Simulation summary

## TiAlN2 [I4_1/amd], B at a vacancy trap on the Ti sublattice, B next to 3 N, one Al atom moved from its own site to a site of Ti
RPBE on rescaled r²SCAN geometries results
remark: not checked against measurements; the lone vacancy reconstructs, with one Al atom moved from its own site to a site of Ti
Eb of interstitial B to the vacancy (no ZPE, Eb > 0 for attraction): 3.60 eV
trapping energy of interstitial boron at the vacancy (positive if trapping is favourable, including r2SCAN zero-point energy): 3.61 eV

## CoSi2 [Fm-3m], B trapped at a vacancy of Co, B next to 8 Si
DFT-r2SCAN results
remark: not checked against measurements; the lowest interstitial has a host atom off its site, which may take a high barrier to reach; in the undisturbed crystal it would dissolve less, bind to vacancies much more strongly and perhaps move faster
Eb of interstitial B to the vacancy (no ZPE, Eb > 0 for attraction): 1.48 eV
Eb of interstitial B to the vacancy (with ZPE, Eb > 0 for attraction): 1.49 eV